Simulation summary

formula & space group & system & functional & remark & energy of defect formation with the Fermi level at the gap centre [eV] & thermodynamically stable charge state at EF = E_VBM + Eg/2 [e] \\
\hline
ordered In0.125Al0.875N & Cm & calcium incorporated on the aluminum sublattice (CaAl), ordered compound, not a random alloy, Wyckoff site 2a, 4 × N at d_avg = 1.91 Å, Δμi = 0 for every element i (relative to the pure element) & r2SCAN with HSE06 band edges & not converged with the cell's size; not checked against measurements & 2.79 & -1 \\
germanium & - & substitutional gallium impurity (GaGe), Δμi = 0 for all elements, relative to the elemental phases & rev-vdW-DF2 with HSE06 band edges & an unsure finite-size correction; not checked against measurements & -0.13 & -1 \\